Calculated properties

formula; symmetry; system; functional; remark; result
orthorhombic In4AlP4As; Imm2; -; BEEF-vdW; -; calculated band gap 0.78 eV
Cu2InScSe3S; P1; on the lattice of Cu2InAlSe3S; r²SCAN; -; lowest optical phonon frequency at Γ (imaginary shown as negative) 46.33 cm^-1
tetragonal CoNi3; I4/mmm; -; HSE; "doubtful: it relaxed to a cell whose proportions differ from the given one's by over 8%; without LO-TO splitting"; maximum zone-center phonon frequency (no LO-TO splitting) 299 cm^-1
orthorhombic WAg2Cu; Pmmm; -; r²SCAN; -; mean atomic volume 15.4 A^3/atom
monoclinic SnC2O4; C2/c; -; r2SCAN+rVV10; -; mean atomic volume 13.3 A^3/atom
rhombohedral Na5LiO6; R32; -; r2SCAN+D3(BJ)-ATM; -; "relative permittivity εr (electronic contribution, averaged over directions) 2.475; static refractive index n(0) averaged over directions 1.573; linear birefringence (e-ray index minus o-ray index) 0.197"
monoclinic BaSr3Sn2S8; C2; -; r²SCAN; -; "hole effective mass (harmonic mean over directions) 0.783 m₀; maximum zone-centre vibrational frequency of the computational cell 359.9 cm^-1; enthalpy of mixing ΔH_mix from the Ama2 end members Sr2SnS4 and Ba2SnS4 1.640 meV per atom"
rhombohedral Hg3CdSe2Te2; R3m; -; Stillinger-Weber (force field); -; mean atomic volume 30.8 A^3/atom
zinc-blende MgSe; F-43m; -; GGA-PBEsol; -; mean atomic volume 26.2 A^3/atom
trigonal NaInGeF6; P312; -; PET-MAD-S 1.6 (machine-learned potential); -; "single-crystal elastic constant C44 8.01 GPa; νH 0.386; longitudinal acoustic velocity (polycrystalline average) 3.150 km/s; transverse acoustic velocity vT in polycrystalline form 1.359 km/s; Debye temperature from elastic constants 177.4 K"
tetragonal Zn2SnGeAs4; I-4; -; SevenNet-l3i5 (machine-learned potential); -; lowest optical phonon frequency at Γ (imaginary shown as negative) 60.52 cm^-1
tetragonal CsBe4P3; P4/mmm; -; r²SCAN; -; mean atomic volume 17.1 A^3/atom
ScGa2AlN4; P2/m; -; GGA-PBEsol; -; "lowest optical phonon frequency at Γ (imaginary shown as negative) 136.8 cm^-1; relative permittivity εr (electronic contribution, averaged over directions) 7.892; static refractive index n(0) averaged over directions 2.809"
hexagonal NbMoPt6; P-6m2; -; GAM; -; heat of formation -0.34 eV per atom
tetragonal Mg2Ir2P; P4/mbm; -; r²SCAN; -; mean atomic volume 16.0 A^3/atom
La2AlInO6; R-3; -; SCAN+rVV10; -; mean atomic volume 12.3 A^3/atom